Computed values

an SnS-type monolayer of SnTe, at +4% strain along the armchair axis with the other axis held, in a form that is relaxed from a start with the two planes slid opposite ways, and the metals close together between the chalcogens, on the polar form's lattice by r2SCAN meta-GGA (remark: not checked against measurements) -> total energy minus that of the polar form 75.51 meV per 4-atom cell